{"compound": "isolated neutral N–Os atom pair", "system": "lowest state found, E(AB) − E(A) − E(B)", "method": "scalar-relativistic MP2", "remark": "not checked against measurements; lacks spin-orbit coupling, which matters here", "pair potential V(r) at r = 1.4 Å [eV]": -4.687, "pair potential V(r) at r = 1.5 Å [eV]": -6.165}
{"compound": "surface reaction Ti(NH3)F3_ads → Ti(NH3)F2_ads + F_ads on TiN(100), N/Ti termination", "method": "r2SCAN+rVV10//rev-vdW-DF2", "remark": "the same calculation in rev-vdW-DF2 missed its lab check", "activation barrier relative to the adsorbed reactant [eV]": 1.15}
{"compound": "wurtzite AlN doped with 50% Ga on the cation sites", "system": "unstressed, disorder represented by a single Al24Ga24N48 quasirandom cell", "method": "DFT-r2SCAN", "unit-cell edge length a [angstrom]": 3.144, "lattice parameter c [angstrom]": 5.090}
{"compound": "Zn(N(CH3)2)(C2H5) adsorbed on W(110)", "method": "rev-vdW-DF2", "remark": "this method missed its lab check on binding energies; some starts fell apart, so it may be short-lived", "Gibbs free energy change on adsorption (harmonic) at 200 °C and 10 Pa [eV]": -1.38, "Gibbs free energy change on adsorption (harmonic) at 300 °C and 10 Pa [eV]": -1.09, "Gibbs free energy change on adsorption (harmonic) at 400 °C and 10 Pa [eV]": -0.82}